Simulation summary

* orthorhombic Ge₅Te₄S (010) in Imm2, #44, outermost layer Te, subsurface Ge, from the bulk band edges: HSE electron affinity 3.94 eV
* monoclinic Sn₄(C₂O₄)(PO₄)₂ (011) in P2₁/c, #14, outermost layer O, subsurface SnO, P and SnO, from the bulk band edges: r²SCAN electron affinity 4.19 eV
* orthorhombic barium nickel tetrafluoride (110) in Cmc2₁, #36, outermost layer F, subsurface Ni, from the bulk band edges: r2SCAN+U electron affinity 2.11 eV
* monoclinic silver indium pyrophosphate (001) in P2₁/c, #14, outermost layer half a plane of O, subsurface half a plane of O, P, P, O, O, half a plane of O, half a plane of O, O, Ag, 2 In, Ag, O, 2 O, 2 O, O, O, P, P, P, P, O, O, 2 O, 2 O and O, from the bulk band edges: HSE electron affinity 6.65 eV
* triclinic BiTe₂Br₄ (011̄) in P1̄, #2, outermost layer 2 Br, subsurface TeBr₂, from the bulk band edges: HSE electron affinity 5.67 eV
* cubic Mg₆Bi₂PN (111) in Fm3̄m, #225, outermost layer half a plane of P, subsurface Bi, from the bulk band edges: HSE electron affinity 4.62 eV
* orthorhombic Rb₂NaCoF₆ (110) in Immm, #71, outermost layer half a plane of Rb, subsurface F, from the bulk band edges: r2SCAN+U electron affinity 3.50 eV
* rock-salt lead monotelluride (210) in Fm3̄m, #225, outermost layer half a plane of PbTe, subsurface PbTe, from the bulk band edges: HSE electron affinity 3.70 eV; vs experimental value: PbTe (cubic, Fm-3m): electron affinity 4.6 eV (298 K)
* monoclinic SnRuTe (010) in P2₁/c, #14, outermost layer Sn, subsurface Te, from the bulk band edges: r²SCAN electron affinity 4.78 eV
* triclinic Ba₃Al₄O₉ (001) in P1̄, #2, outermost layer AlO, subsurface 2 O, from the bulk band edges: HSE electron affinity 0.84 eV
* orthorhombic calcium pyroselenite (001) in Pbca, #61, outermost layer O, subsurface O, from the bulk band edges: HSE electron affinity 2.27 eV
* trigonal SrIr₂O₆ (0001) in P3̄1m, #162, outermost layer half a plane of Sr, subsurface 3 O, from the bulk band edges: HSE electron affinity 2.47 eV
* Mg3ZnO4 in P-43m, (210) surface, ending in half a plane of Mg over 2 O, from the bulk band edges: r²SCAN electron affinity 2.22 eV
* triclinic C₁₂H₁₂CdN₁₂ (110) in P1̄, #2, outermost layer H, subsurface H and N, from the bulk band edges: r2SCAN+rVV10 electron affinity 1.86 eV
* 3R-CuRhO₂ (101̄1), outermost layer half a plane of Cu, subsurface O, from the bulk band edges: r²SCAN electron affinity 4.80 eV
* tetragonal PbSnTe₂ (110) in P4/mmm, #123, outermost layer PbSnTe₂, subsurface PbSnTe₂, from the bulk band edges: HSE electron affinity 3.83 eV
* clinopyroxene zinc metasilicate (010), outermost layer Zn (out of ZnO₂), subsurface 2 O (out of ZnO₂) and Zn, from the bulk band edges: r²SCAN electron affinity 3.28 eV
* BaGa2B2O7 in Cmcm, (110) surface, ending in O over GaO2, from the bulk band edges: r²SCAN electron affinity 2.01 eV
* monoclinic manganese(II) diarsenate (110) in C2/m, #12, outermost layer 2 O, subsurface Mn, from the bulk band edges: r2SCAN+U electron affinity 3.93 eV
* monoclinic La₁₁Y₅O₂₄ (001) in C2, #5, outermost layer LaO₂, subsurface Y₂O₂, LaO₂ and LaO₂, from the bulk band edges: r²SCAN electron affinity 1.18 eV
* tetragonal MnTi₂O₄ (110) in I4₁/a, #88, outermost layer Mn, subsurface O, from the bulk band edges: r2SCAN+U electron affinity 3.34 eV
* Ni(N2H5)2(SO4)2 in P-1, (100) surface, ending in O (out of SO2) over H, SO (out of SO2) and O, from the bulk band edges: HSE electron affinity 3.18 eV
* BaCF in C2/m, (111) surface, ending in F over Ba, from the bulk band edges: HSE electron affinity 1.00 eV
* monoclinic AgMoO₂(PO₄) in P2₁/c, #14, (001) facet, outermost layer Ag (out of AgO₂), subsurface half a plane of O, O, 2 O (out of AgO₂) and AgMo₂OP, from the bulk band edges: r²SCAN electron affinity 4.48 eV
* cubic hafnium diphosphate (100) in Pa3̄, #205, outermost layer O, subsurface P, from the bulk band edges: HSE electron affinity 3.67 eV
* CaZrO3 in R-3, (01-12) surface, ending in O over O and Ca, from the bulk band edges: r²SCAN electron affinity 0.45 eV
* rhombohedral K₃(CO₃)F (112̄0) in R3̄c, #167, outermost layer 2 K, subsurface O, from the bulk band edges: r²SCAN electron affinity -0.91 eV
* orthorhombic barium hydroxide bromide (001) in Pnma, #62, outermost layer Br, subsurface BaH, from the bulk band edges: HSE electron affinity 1.27 eV
* cubic MgZn₇Se₈ (110) in F4̄3m, #216, outermost layer MgZn₃Se₄, subsurface Zn₄Se₄, from the bulk band edges: r²SCAN electron affinity 4.00 eV
* orthorhombic strontium dihydride (001), outermost layer H, subsurface Sr, from the bulk band edges: HSE electron affinity 0.78 eV
* monoclinic BaBi₂F₈ (001) in C2/m, #12, outermost layer F, subsurface 2 F, from the bulk band edges: r²SCAN electron affinity 2.32 eV
* orthorhombic BaLaAgSe₂S (130) in Cmcm, #63, outermost layer Ag, subsurface BaS, from the bulk band edges: r2SCAN+rVV10 electron affinity 2.72 eV